Zn3Al2Te6 (R3) was studied in DFT (LDA) (remark: doubtful: it includes the strain energy of another functional's geometry), where its formation energy equals -0.31 eV per atom. BaSrLa2CoTe2O12 (#146) was studied in DFT (PBEsol), where its shear modulus (Hill average) equals 45.98 GPa, its Young's modulus (Hill average) equals 121.0 GPa, its highest zone-centre vibration of the computed cell equals 692.0 cm⁻¹, its largest spin moment on one atom equals 2.495 μB, its energy of mixing from Ba2La2CoTe2O12 and Sr2La2CoTe2O12 in the R-3 structure equals 2.441 meV/atom and its Poisson's ratio (Hill average) equals 0.315. ZrRu (#63) was studied in BLYP, where its density of states within about 0.4 eV of the Fermi level equals 0.665 states/eV per atom. Within sX-LDA, scandium aluminate perovskite is found to have a calculated widest gap near the Fermi level of 6.716 eV and a calculated gap between filled and empty levels of 6.716 eV. HgP2 (#194) was studied in DFT (r2SCAN), where its lattice constant a equals 3.278 Å and its lattice constant c equals 15.23 Å. Within hybrid DFT (HSE06), the (100) surface plane of ordered Cd0.8Hg0.2S0.6Se0.4 (#44) (8.4 Å film) is found to have a calculated smallest direct gap of 2.228 eV. Within DFT (r2SCAN), a neutral vacancy on the La sublattice in La2Ir3PdSi4 (#115) (30-atom cell, from the pure elements) is found to have a formation energy of 4.72 eV. The (11-20) surface plane of RbGeO6I (#149) (10.1 Å film) was studied in DFT (LDA), where its ionization energy equals 6.61 eV. Within hybrid DFT (HSE06), Eu on the K site in potassium niobate (#99) (25% Eu) (remark: doubtful) is found to have a net spin moment of the cell of 6.75 μB and a largest spin moment on one atom of 6.654 μB. A free-standing 2D crystal of MnCoO4 (#12) (3 layers) was studied in HISS, where its magnetic moment equals 0.67 μB per atom. A neutral vacancy on the Ga sublattice (site 2 of 4) in InGa4BP6 (#1) (24-atom cell) was studied in DFT (r2SCAN), where its calculated widest gap near the Fermi level equals 0.665 eV and its calculated gap between filled and empty levels equals 0.000 eV. Within PET-OMat-S (machine-learned potential), SrPb3V2O8 (#38) is found to have a volume of 14.3 Å³ per atom. lanthanum yttrium oxide (#187) was studied in hybrid DFT (HSE06), where its calculated band gap equals 3.17 eV. Within DFT (r2SCAN), Mg3RuPd2Sn3 (P-62m) (remark: doubtful) is found to have a density of states within about 0.2 eV of the Fermi level of 0.451 states/eV per atom. PtOF2 (#29) was studied in HSE06+D3, where its calculated smallest direct gap equals 2.426 eV. A neutral vacancy on the Zn sublattice in FrZnAs (#194) (24-atom cell, from the pure elements) was studied in DFT (r2SCAN) (remark: doubtful), where its formation energy equals 2.01 eV. Ag on the Ta site in ferroelectric lithium tantalate (#161) (1 in 14) was studied in hybrid DFT (HSE06), where its calculated widest gap near the Fermi level equals 2.937 eV and its calculated gap between filled and empty levels equals 2.479 eV. In experiments on undoped LiTaO3 (R3c), the band gap is 4.7 eV. Within r²SCAN+rVV10, the (101) surface plane of Rb2NiBr4Cl2 (#139) (17.3 Å film) is found to have an electron affinity of 5.92 eV. Zr2AuAg (#139) was studied in r²SCAN+SOC, where its density of states within about 0.2 eV of the Fermi level equals 0.999 states/eV per atom and its mean Fermi velocity equals 4.943 10⁵ m/s. The (100) surface of InAlSe2 (P-1) (4.9 Å film) was studied in DFT (r2SCAN), where its ionization energy equals 5.32 eV. The (001) surface plane of Ag2Cu3Al2 (#12) (6.9 Å film) was studied in DFT (PBEsol), where its calculated band gap equals 0.00 eV. Within DFT (PBEsol), Cu8Ge (I4/mmm) is found to have a density of states within about 0.2 eV of the Fermi level of 0.292 states/eV per atom, a shear modulus (Hill average) of 47.79 GPa, a Young's modulus (Hill average) of 130.4 GPa, an elastic constant C11 of 256.6 GPa, an elastic constant C12 of 86.45 GPa and an elastic constant C13 of 140.1 GPa. The (0001) surface plane of TaRu3 (#166) (8.8 Å film) was studied in DFT (r2SCAN), where its calculated band gap equals 0.00 eV. Neutral Mg on the Ag site in Mg3Y3Ag2Zn (#157) (27-atom cell, from the pure elements) was studied in optPBE-vdW (remark: doubtful: it includes the strain energy of another functional's geometry), where its formation energy equals 1.00 eV. Within r²SCAN+SOC, a neutral C-on-N antisite (next to 5 Nb and 1 Ta) in Ta2Nb4CN5 (C2/m) (36-atom cell, from the pure elements) (remark: doubtful: it includes the strain energy of another functional's geometry) is found to have a formation energy of 1.29 eV. A neutral vacancy on the Rh sublattice (site 1 of 2) in Rh2Pt (#62) (24-atom cell) was studied in hybrid DFT (HSE06), where its density of states within about 0.4 eV of the Fermi level equals 1.028 states/eV per atom. Within optB88-vdW, Cl on the O site (site 2 of 4) in VP2O7 (#1) (1 in 28) is found to have a net spin moment of the cell of 4.999 μB and a largest spin moment on one atom of 1.720 μB. Within DFT (r2SCAN), the (0001) surface plane of Mg2PtSn (#194) (12.6 Å film) is found to have a mean distance to the nearest neighbour of 2.715 Å, a distance between the film's outermost nuclei of 11.20 Å and a shortest distance between two atoms of 2.663 Å. A free-standing 2D crystal of TaWReS6 (#8) (1 layer) was studied in rVV10, where its calculated smallest direct gap equals 1.284 eV. The (010) surface plane of CaPtAl (#57) (11.3 Å film) was studied in r²SCAN+SOC (remark: doubtful), where its density of states within about 0.2 eV of the Fermi level equals 0.444 states/eV per atom. Within DFT (r2SCAN), the (110) surface of rutile MgF2 (P42/mnm) (16.4 Å film) is found to have an electron affinity of 2.35 eV. Co substituting for Ge (site 1 of 2) in Ge3N4 (P31c) (1 in 12) was studied in GAM, where its net spin moment of the cell equals 5 μB and its largest spin moment on one atom equals 2.837 μB.